crystal	case	method	remark	shortest bond length between an C atom of the adsorbate and an Hf atom of the surface [Å]	shortest bond length between an C atom of the adsorbate and an O atom of the surface [Å]	largest change in C-H bond length on adsorption [Å]
CH₂ adsorbed on the amorphous HfO₂ surface carrying 6.7 OH per square nanometre	undissociated, 0.84 molecules/nm²	r²SCAN+rVV10	one small patch, and a learned potential made the glass; at best metastable, as a reacted form is lower in r2SCAN+rVV10; a bond of the surface opens	2.35	1.45	0.029